Computed values

| Formula | Case | Theory | Remark | Al 2p3/2 core ionization energy (relative to the vacuum level of the surface with no adsorbate, calibrated using one experimental peak) [eV] |
|---|---|---|---|---|
| amorphous Al2O3 surface with OH at an areal density of 7.2 nm⁻² | surface Al atom (bonded to 5 O, and to O of the adsorbate; 1.9 Å below the adsorbate-free surface's top heavy atom) beside intact adsorbed acetylacetone (enol), θ = 0.90 nm⁻² | r²SCAN ΔSCF on r²SCAN+rVV10 geometries | one small patch, and a learned potential made the glass; the surface is metastable, as it has a lower form; its calibration, in a metal, may not carry over | 79.96 |